Co1 Ga2 Ge2 Ni1 (#115) was studied in WC (remark: doubtful: it includes the strain energy of another functional's geometry), where its alloy formation enthalpy from the P4/nmm parent compounds CoGaGe and NiGaGe equals 12.00 meV per atom.

CoNi3Ga4Ge4 (I-42m) was studied in DFT (LDA) (remark: doubtful: it includes the strain energy of another functional's geometry), where its alloy formation enthalpy from the P4/nmm parent compounds CoGaGe and NiGaGe equals 3.713 meV per atom.